Calculated properties

## Mg2PdAgAu4 (P4/mmm)
r2SCAN meta-GGA results
electric field gradient (EFG) V_zz at gold nuclei: 6.71 ×10²¹ V/m²
(V_xx − V_yy)/V_zz at the Au site: 0.94
magnitude of C_Q(Au): 88.8 MHz
maximum gold nuclear quadrupole resonance (NQR) frequency: 50.5 MHz

## LaNiIrO6 (P312)
r²SCAN+U results
electric field gradient (EFG) V_zz at iridium nuclei: -8.57 ×10²¹ V/m²
(V_xx − V_yy)/V_zz at the Ir site: 0.74
magnitude of C_Q(Ir): 169 MHz
maximum iridium nuclear quadrupole resonance (NQR) frequency: 91.9 MHz

## NaAuSnTe2 (P2/c)
r²SCAN+rVV10 results
electric field gradient (EFG) V_zz at gold nuclei: 30.7 ×10²¹ V/m²
(V_xx − V_yy)/V_zz at the Au site: 0.80

## K2HgSnTe2Se2 (Fmm2)
r²SCAN+rVV10 results
electric field gradient (EFG) V_zz at mercury nuclei: -8.04 ×10²¹ V/m²
(V_xx − V_yy)/V_zz at the Hg site: 0.71